Relaxed structures from a DFT study of the In vacancy at the In core of the Lomer edge dislocation in InP (F-43m)

They can include metastable forms and reference structures, such as a clean host or a free molecule. Learned potentials proposed many of the starting structures, and made any amorphous part.

The defect in the dipole's cell (In279P280, net moment 0.4 μB), relaxed in r2SCAN:
559
Lattice="20.6708 -20.9767 -2.0937 20.6722 20.9767 2.0832 0 0 16.707" pbc="T T T"
P 15.177 -11.021 -0.073
In 9.006 -6.825 -0.087
In 13.039 -6.828 -0.091
P 11.022 -5.278 -0.074
In 20.699 -18.763 0
P 22.862 -17.268 0.003
P 18.729 -17.202 -0.005
In 21.247 -12.769 0
In 25.392 -12.817 0.013
In 17.157 -12.595 -0.034
In 13.126 -12.443 -0.03
P 27.548 -11.361 0.01
P 23.34 -11.269 0.004
P 19.262 -11.195 -0.007
P 11.021 -11.081 -0.035
In 17.183 -6.832 0.007
In 21.19 -6.741 0.001
In 25.352 -6.739 0.004
In 29.584 -6.662 0.005
In 33.803 -6.662 0.005
P 6.937 -5.428 0.024
P 15.106 -5.428 0.022
P 19.111 -5.223 0
P 23.226 -5.227 0.001
P 27.411 -5.182 0.001
P 35.975 -5.182 -0.002
P 31.693 -5.075 0.001
In 5.73 -0.858 0.022
In 16.314 -0.858 0.019
In 1.572 -0.771 0.009
In 20.472 -0.771 0.004
In 24.683 -0.74 -0.001
In 28.958 -0.656 -0.007
In 34.429 -0.656 -0.008
In 38.704 -0.739 -0.006
In 9.663 -1.211 0.144
In 12.378 -1.208 0.146
In 15.173 -9.646 2.036
P 8.967 -8.247 2.005
P 13.075 -8.247 2.003
P 27.537 9.956 2.014
P 20.226 -20.204 2.091
In 23.12 -15.791 2.093
In 18.989 -15.722 2.075
P 25.286 -14.334 2.102
P 21.11 -14.248 2.087
P 17.098 -14.053 2.052
In 19.288 -9.757 2.087
In 23.362 -9.766 2.093
In 27.547 -9.809 2.098
In 11.022 -9.681 2.054
P 17.26 -8.254 2.088
P 25.449 -8.263 2.092
P 21.307 -8.224 2.088
P 29.618 -8.221 2.094
In 7.051 -4.016 2.117
In 14.992 -4.016 2.114
In 18.907 -3.768 2.095
In 23.018 -3.743 2.092
In 27.266 -3.666 2.089
In 36.121 -3.666 2.087
In 31.694 -3.519 2.088
P 5.247 -2.281 2.107
P 16.797 -2.281 2.104
P 20.884 -2.22 2.095
P 25.045 -2.21 2.088
P 38.341 -2.209 2.084
P 29.362 -2.118 2.083
P 34.024 -2.118 2.083
In 8.514 1.994 2.128
In 13.531 1.994 2.126
In 4.213 2.171 2.104
In 17.832 2.171 2.099
In 22.016 2.214 2.089
In 26.098 2.249 2.081
In 37.29 2.249 2.077
In 29.917 2.749 2.073
In 33.47 2.748 2.07
P 11.023 3.193 2.119
P 6.466 3.592 2.112
P 15.579 3.591 2.11
P 19.853 3.709 2.094
P 23.986 3.775 2.083
P 27.811 4.067 2.072
P 35.576 4.066 2.068
P 31.693 4.463 2.068
In 8.942 8 2.113
In 13.103 8 2.113
In 17.323 8.16 2.105
In 21.469 8.207 2.089
In 25.558 8.381 2.055
In 29.589 8.534 2.054
P 11.022 9.593 2.107
P 15.167 9.615 2.103
P 19.376 9.707 2.095
P 23.453 9.782 2.082
In 25.532 14.145 2.094
In 17.363 14.238 2.095
In 21.525 14.236 2.09
P 19.49 15.75 2.091
P 23.604 15.754 2.088
In 11.022 -4.041 2.166
P 9.041 -2.549 2.211
P 13.003 -2.548 2.211
In 17.189 -12.631 4.149
In 13.131 -12.447 4.147
P 11.022 -11.091 4.133
P 15.213 -11.069 4.123
In 8.951 -6.908 4.143
In 13.092 -6.907 4.141
In 31.694 5.825 4.149
P 25.617 6.924 4.14
P 29.591 7.141 4.142
P 33.797 7.141 4.14
In 27.542 11.331 4.123
In 20.694 -18.753 4.178
P 22.86 -17.261 4.186
P 18.725 -17.187 4.169
In 21.261 -12.776 4.179
In 25.4 -12.821 4.191
P 27.553 -11.363 4.188
P 23.35 -11.273 4.183
P 19.278 -11.205 4.173
In 17.198 -6.838 4.18
In 21.208 -6.748 4.179
In 25.363 -6.742 4.181
In 29.587 -6.663 4.181
In 33.8 -6.663 4.181
P 11.021 -5.526 4.192
P 6.926 -5.442 4.192
P 15.118 -5.441 4.189
P 19.131 -5.233 4.18
P 23.24 -5.23 4.18
P 27.418 -5.182 4.179
P 35.968 -5.182 4.176
P 31.693 -5.074 4.177
In 1.56 -0.764 4.189
In 5.718 -0.849 4.199
In 16.325 -0.849 4.195
In 20.484 -0.764 4.184
In 24.69 -0.737 4.177
In 28.961 -0.654 4.172
In 34.426 -0.654 4.171
In 38.697 -0.737 4.172
P 7.926 0.62 4.227
P 14.118 0.621 4.226
P 3.751 0.734 4.195
P 18.293 0.734 4.191
P 22.489 0.772 4.18
P 26.696 0.833 4.171
P 36.691 0.833 4.168
P 30.576 1.371 4.163
P 32.81 1.371 4.161
In 11.023 4.788 4.214
In 6.662 5.077 4.212
In 15.383 5.076 4.21
In 19.596 5.186 4.184
In 23.727 5.255 4.163
In 27.7 5.507 4.155
In 35.687 5.507 4.151
P 8.922 6.425 4.203
P 13.123 6.425 4.202
P 17.43 6.642 4.195
P 21.606 6.728 4.176
In 11.022 11.159 4.194
In 15.169 11.168 4.191
In 19.354 11.21 4.184
In 23.427 11.221 4.175
P 17.267 12.713 4.184
P 25.455 12.723 4.175
P 13.097 12.756 4.188
P 21.408 12.753 4.178
In 19.697 17.234 4.182
In 23.809 17.209 4.183
P 21.831 18.757 4.183
In 9.651 -1.204 4.3
In 12.393 -1.204 4.3
In 11.022 -9.705 6.231
In 15.219 -9.702 6.236
P 8.923 -8.337 6.212
P 13.12 -8.337 6.21
In 29.917 2.757 6.248
In 33.469 2.757 6.245
P 27.81 4.074 6.245
P 35.577 4.073 6.241
P 31.693 4.474 6.24
In 25.527 8.346 6.237
In 29.584 8.53 6.231
P 27.502 9.907 6.209
P 20.231 -20.204 6.267
In 23.121 -15.787 6.276
In 18.994 -15.724 6.262
P 25.286 -14.329 6.286
P 21.111 -14.246 6.271
P 17.104 -14.057 6.25
In 19.3 -9.762 6.264
In 23.369 -9.767 6.271
In 27.55 -9.808 6.274
P 17.273 -8.263 6.263
P 25.453 -8.263 6.27
P 21.316 -8.227 6.268
P 29.62 -8.22 6.271
In 11.022 -4.128 6.303
In 7.053 -4.03 6.283
In 14.991 -4.03 6.281
In 18.907 -3.768 6.268
In 23.021 -3.743 6.268
In 27.267 -3.666 6.266
In 36.12 -3.666 6.264
In 31.694 -3.519 6.265
P 5.252 -2.289 6.278
P 16.792 -2.289 6.275
P 20.885 -2.221 6.27
P 25.047 -2.209 6.266
P 38.339 -2.208 6.262
P 29.363 -2.117 6.261
P 34.023 -2.117 6.261
In 8.516 1.973 6.338
In 13.528 1.973 6.336
In 4.209 2.176 6.287
In 17.835 2.176 6.283
In 22.022 2.223 6.267
In 26.098 2.255 6.258
In 37.29 2.255 6.254
P 11.022 3.185 6.308
P 6.471 3.582 6.313
P 15.574 3.582 6.311
P 19.856 3.715 6.276
P 23.991 3.789 6.258
In 8.944 7.997 6.29
In 13.1 7.997 6.289
In 17.316 8.155 6.283
In 21.454 8.201 6.268
P 11.022 9.591 6.284
P 15.163 9.613 6.281
P 19.365 9.704 6.273
P 23.437 9.772 6.262
In 25.517 14.139 6.267
In 17.353 14.235 6.272
In 21.507 14.229 6.269
P 19.475 15.747 6.27
P 23.584 15.744 6.268
P 9.064 -2.595 6.361
P 12.979 -2.595 6.361
In 17.187 -12.629 8.349
In 13.137 -12.46 8.329
P 11.021 -11.122 8.307
P 15.211 -11.071 8.349
In 8.951 -6.955 8.308
In 13.092 -6.958 8.307
In 17.188 -6.839 8.348
In 28.96 -0.651 8.348
In 34.427 -0.651 8.347
In 38.7 -0.735 8.349
P 26.693 0.836 8.348
P 36.694 0.836 8.345
P 30.576 1.376 8.337
P 32.81 1.375 8.334
In 27.695 5.505 8.334
In 35.692 5.505 8.33
In 31.694 5.827 8.329
P 25.611 6.921 8.338
P 29.587 7.137 8.32
P 33.801 7.137 8.318
In 27.496 11.275 8.323
P 25.442 12.714 8.349
In 20.7 -18.757 8.356
P 22.866 -17.266 8.363
P 18.73 -17.194 8.351
In 21.256 -12.769 8.361
In 25.394 -12.81 8.368
P 27.551 -11.357 8.366
P 23.344 -11.264 8.364
P 19.272 -11.198 8.359
In 21.201 -6.746 8.355
In 25.359 -6.74 8.358
In 29.586 -6.662 8.358
In 33.801 -6.662 8.358
P 11.022 -5.577 8.369
P 6.94 -5.456 8.362
P 15.103 -5.456 8.36
P 19.123 -5.234 8.354
P 23.235 -5.23 8.357
P 27.416 -5.182 8.356
P 35.971 -5.182 8.353
P 31.693 -5.074 8.354
In 5.726 -0.858 8.365
In 16.318 -0.858 8.361
In 1.565 -0.766 8.364
In 20.479 -0.767 8.358
In 24.687 -0.736 8.354
P 7.973 0.537 8.427
P 14.072 0.538 8.426
P 3.759 0.727 8.373
P 18.285 0.727 8.369
P 22.485 0.772 8.356
In 11.022 4.79 8.39
In 6.662 5.083 8.396
In 15.383 5.083 8.394
In 19.594 5.189 8.367
In 23.722 5.253 8.35
P 8.922 6.428 8.383
P 13.122 6.428 8.382
P 17.429 6.647 8.378
P 21.605 6.731 8.361
In 11.022 11.161 8.369
In 15.166 11.169 8.367
In 19.347 11.209 8.361
In 23.415 11.215 8.352
P 17.262 12.713 8.362
P 13.096 12.757 8.365
P 21.399 12.75 8.357
In 19.694 17.234 8.358
In 23.808 17.209 8.356
P 21.83 18.756 8.359
In 9.66 -1.343 8.509
In 12.384 -1.343 8.509
P 20.237 -20.208 10.444
In 23.121 -15.787 10.45
In 18.995 -15.729 10.442
P 21.11 -14.247 10.447
P 17.104 -14.066 10.438
In 11.024 -9.72 10.382
In 15.178 -9.661 10.445
In 19.275 -9.748 10.448
P 8.97 -8.291 10.433
P 13.076 -8.292 10.433
P 25.441 -8.259 10.45
P 17.244 -8.245 10.446
P 29.616 -8.218 10.449
In 18.886 -3.771 10.441
In 23.007 -3.743 10.444
In 27.26 -3.666 10.443
In 36.126 -3.666 10.441
In 31.694 -3.519 10.442
P 20.867 -2.226 10.447
P 25.037 -2.211 10.443
P 38.35 -2.211 10.438
P 29.359 -2.118 10.437
P 34.027 -2.118 10.436
In 22.016 2.219 10.445
In 26.097 2.255 10.437
In 37.291 2.255 10.433
In 29.917 2.756 10.425
In 33.47 2.756 10.422
P 23.986 3.782 10.439
P 27.81 4.074 10.426
P 35.577 4.073 10.422
P 31.693 4.473 10.417
In 21.46 8.208 10.45
In 25.528 8.348 10.437
In 29.578 8.517 10.414
P 23.444 9.78 10.447
P 27.505 9.906 10.435
In 25.527 14.138 10.434
In 17.357 14.236 10.449
In 21.513 14.231 10.445
P 19.48 15.747 10.447
P 23.592 15.743 10.442
P 25.283 -14.324 10.455
In 23.352 -9.757 10.452
In 27.543 -9.803 10.453
P 21.294 -8.217 10.45
In 7.04 -4.055 10.462
In 15.004 -4.055 10.461
P 5.273 -2.29 10.454
P 16.77 -2.289 10.451
In 8.527 1.959 10.5
In 13.518 1.959 10.499
In 4.217 2.172 10.462
In 17.828 2.172 10.457
P 11.022 3.183 10.483
P 6.482 3.571 10.484
P 15.562 3.571 10.482
P 19.849 3.71 10.454
In 8.944 8.005 10.465
In 13.101 8.005 10.464
In 17.322 8.167 10.46
P 11.022 9.598 10.461
P 15.165 9.619 10.459
P 19.372 9.712 10.454
In 11.023 -4.453 10.637
P 9.148 -2.776 10.607
P 12.898 -2.774 10.607
In 9.402 -6.693 12.376
In 12.632 -6.687 12.372
In 20.701 -18.759 12.533
P 22.864 -17.264 12.537
P 18.73 -17.198 12.529
In 21.253 -12.77 12.534
In 25.392 -12.811 12.542
In 17.181 -12.627 12.528
In 13.116 -12.45 12.512
P 27.549 -11.358 12.541
P 23.34 -11.266 12.537
P 19.266 -11.2 12.53
P 11.021 -11.08 12.508
P 15.199 -11.073 12.523
In 17.051 -6.832 12.533
In 21.131 -6.733 12.536
In 25.329 -6.736 12.537
In 29.578 -6.66 12.537
In 33.809 -6.66 12.536
P 7.145 -5.488 12.534
P 14.896 -5.489 12.532
P 19.015 -5.236 12.534
P 23.186 -5.232 12.534
P 27.397 -5.184 12.532
P 35.989 -5.184 12.53
P 31.693 -5.076 12.531
In 5.73 -0.856 12.542
In 16.313 -0.856 12.539
In 1.572 -0.768 12.54
In 20.471 -0.768 12.535
In 24.682 -0.737 12.53
In 28.958 -0.653 12.524
In 34.429 -0.653 12.523
In 38.705 -0.737 12.525
P 18.279 0.725 12.546
P 22.478 0.768 12.533
P 26.69 0.832 12.524
P 36.697 0.832 12.521
P 30.576 1.372 12.513
P 32.81 1.371 12.51
In 19.594 5.19 12.54
In 23.721 5.248 12.531
In 27.699 5.504 12.518
In 35.688 5.503 12.514
In 31.694 5.82 12.508
P 17.433 6.652 12.547
P 21.606 6.729 12.536
P 25.611 6.912 12.526
P 29.591 7.135 12.509
P 33.796 7.135 12.507
In 11.022 11.165 12.548
In 15.173 11.174 12.546
In 19.364 11.219 12.542
In 23.441 11.23 12.536
In 27.538 11.316 12.531
P 17.274 12.718 12.541
P 25.472 12.732 12.533
P 13.099 12.759 12.543
P 21.421 12.76 12.54
In 19.708 17.234 12.534
In 23.829 17.205 12.53
P 21.849 18.751 12.536
In 9.666 -1.33 12.645
In 12.377 -1.329 12.647
P 7.976 0.531 12.595
P 14.068 0.531 12.594
P 3.765 0.725 12.55
In 11.022 4.801 12.558
In 6.659 5.094 12.556
In 15.386 5.094 12.554
P 8.922 6.435 12.554
P 13.123 6.435 12.554
In 15.111 -9.578 14.547
P 9.036 -8.149 14.477
P 13.008 -8.148 14.471
P 20.236 -20.212 14.617
In 23.12 -15.788 14.625
In 18.994 -15.73 14.618
P 25.281 -14.326 14.629
P 21.108 -14.248 14.621
P 17.101 -14.068 14.61
In 23.346 -9.759 14.624
In 27.54 -9.805 14.629
In 11.023 -9.67 14.599
In 19.262 -9.748 14.613
P 25.437 -8.261 14.624
P 17.231 -8.24 14.618
P 21.285 -8.219 14.618
P 29.615 -8.22 14.625
In 7.179 -4.072 14.62
In 14.863 -4.072 14.617
In 18.814 -3.765 14.62
In 22.977 -3.741 14.62
In 27.249 -3.666 14.619
In 36.137 -3.666 14.616
In 31.694 -3.52 14.617
P 5.389 -2.312 14.628
P 16.653 -2.312 14.625
P 20.817 -2.235 14.62
P 25.017 -2.216 14.617
P 38.369 -2.215 14.612
P 29.353 -2.121 14.612
P 34.033 -2.121 14.611
In 8.522 1.999 14.649
In 13.523 1.999 14.648
In 4.216 2.177 14.635
In 17.829 2.177 14.631
In 22.015 2.217 14.622
In 26.096 2.251 14.613
In 37.292 2.251 14.61
In 33.469 2.749 14.6
In 29.917 2.75 14.603
P 11.023 3.2 14.649
P 6.471 3.592 14.641
P 15.573 3.592 14.639
P 19.852 3.712 14.627
P 23.986 3.778 14.617
P 27.811 4.067 14.604
P 35.576 4.066 14.6
P 31.694 4.466 14.597
In 8.943 8.005 14.641
In 13.102 8.006 14.641
In 17.323 8.166 14.634
In 21.463 8.206 14.623
In 25.535 8.351 14.616
In 29.6 8.527 14.597
P 11.022 9.598 14.637
P 15.167 9.619 14.634
P 19.376 9.71 14.628
P 23.449 9.778 14.619
P 27.517 9.905 14.609
In 25.662 14.145 14.62
In 17.386 14.241 14.628
In 21.583 14.244 14.625
P 19.528 15.745 14.624
P 23.699 15.74 14.622
P 11.023 -4.17 14.705
P 9.322 -2.766 14.804
P 12.722 -2.763 14.806
In 27.604 11.398 16.634
P 7.939 0.598 16.729
P 14.105 0.599 16.728
P 3.763 0.723 16.717
P 18.281 0.723 16.712
P 22.479 0.765 16.706
P 26.691 0.829 16.7
P 36.696 0.829 16.696
P 30.576 1.369 16.691
P 32.81 1.368 16.689
In 11.022 4.8 16.74
In 6.658 5.092 16.732
In 15.387 5.092 16.73
In 19.596 5.189 16.716
In 23.722 5.247 16.706
In 27.702 5.501 16.691
In 35.685 5.501 16.687
In 31.694 5.815 16.687
P 8.921 6.433 16.73
P 13.124 6.433 16.729
P 17.434 6.651 16.721
P 21.608 6.729 16.71
P 25.614 6.909 16.698
P 29.593 7.132 16.682
P 33.794 7.132 16.681
In 11.022 11.162 16.725
In 15.175 11.172 16.722
In 19.369 11.217 16.714
In 23.453 11.23 16.701
P 17.278 12.716 16.715
P 25.485 12.737 16.705
P 13.101 12.757 16.719
P 21.43 12.758 16.708
In 19.738 17.236 16.71
In 23.901 17.212 16.709
P 21.898 18.742 16.709
